According to r²SCAN+U, monoclinic Mg<sub>2</sub>Cr<sub>2</sub>O<sub>7</sub> (magnesium chromium oxide) (space group C2/m) has a magnitude of the Cr quadrupole coupling constant of 2.64 MHz and a highest Cr NQR frequency of 1.40 MHz.

According to r²SCAN+rVV10, orthorhombic C<sub>5</sub>H<sub>7</sub>ClN<sub>2</sub>NiO<sub>4</sub> (space group Pna2<sub>1</sub>) has a magnitude of the Cl quadrupole coupling constant of 13.4 MHz and a highest Cl NQR frequency of 6.72 MHz.